InGaZnO4 in a low-density amorphous state at 4.75 g/cm³, O atom (bonded to 1 In, 2 Ga and 1 Zn; 3.30 Å from the defect) at an O vacancy holding two H (charge 0; as two H on metals; the missing O was bonded to 1 In and 3 Zn; nearest metals Zn at 1.9 Å, In at 2.0 Å, Zn at 2.1 Å, Zn at 2.9 Å and Zn at 3.1 Å) by r2SCAN (remark: such values missed their lab check; a learned potential made the glass; the sign means little, as η is near 1) → ¹⁷O C_Q -3.40 MHz, quadrupolar asymmetry parameter η_Q 0.93